DFT results

## (110) Nd1 Zn2 surface (Imma, No. 74), Zn-terminated, with Nd beneath
r²SCAN results
directionally averaged tensile surface stress: 0.8 N/m

## Cu3MnS4 (I-42m), (101) surface, ending in half a plane of Cu over S, Cu, S and Mn
r²SCAN results
directionally averaged tensile surface stress: 0.0 N/m

## (001) Pd1 Pu1 surface (Pnma, No. 62), Pd1 Pu1-terminated, with Pd1 Pu1 beneath
r²SCAN results
directionally averaged tensile surface stress: 0.7 N/m

## (011) B2 Ir3 surface (Imma, No. 74), terminated by half a plane of Ir, with IrB beneath
r²SCAN results
directionally averaged tensile surface stress: 3.3 N/m

## C15 YFe2 (Fd-3m), (100) surface, ending in half a plane of Fe over Y
r²SCAN results
directionally averaged tensile surface stress: 1.4 N/m

## (100) Co1 O6 Os1 Sr2 surface (I4/m, No. 87), terminated by half a plane of O, with half a plane of O and Sr₂CoOsO₂ beneath
r²SCAN results
directionally averaged tensile surface stress: 0.4 N/m

## Rb2ZnH4 (Pnma), (100) surface, ending in Rb over H
r²SCAN results
directionally averaged tensile surface stress: 0.2 N/m

## (100) Mg5 Pd10 Si16 surface (F4̄3m, No. 216), Pd-terminated, with 4 Si beneath
r²SCAN results
directionally averaged tensile surface stress: 1.0 N/m

## Ti4NiC2 (Cmcm), (010) surface, ending in half a plane of Ti over Ti
r²SCAN results
directionally averaged tensile surface stress: 1.3 N/m

## MnP-type FeP (Pnma), (011) surface, ending in P over Fe
r²SCAN results
directionally averaged tensile surface stress: 0.7 N/m

## galena (lead sulphide) (Fm3̄m, No. 225), (100) slab, PbS-terminated, with PbS beneath
r²SCAN+rVV10 results
directionally averaged tensile surface stress: 0.3 N/m

## (210) B1 Co1 W1 surface (Pnma, No. 62), B-terminated, with W beneath
r²SCAN results
directionally averaged tensile surface stress: 4.2 N/m

## Ti5Si4 (P41212), (110) surface, ending in Ti5Si4 over 2 Si
r²SCAN results
directionally averaged tensile surface stress: 1.3 N/m

## (001) tin hexaselenohypodiphosphate surface (P2₁/c, No. 14), Se-terminated, with Sn beneath
r²SCAN+rVV10 results
directionally averaged tensile surface stress: 0.3 N/m

## (110) Al2 O1 Si1 surface (I4̄2d, No. 122), Al-terminated, with SiO beneath
r²SCAN results
directionally averaged tensile surface stress: 0.0 N/m

## (010) Eu1 Sn1 surface (Cmcm, No. 63), Eu-terminated, with Sn beneath
r²SCAN results
directionally averaged tensile surface stress: 0.3 N/m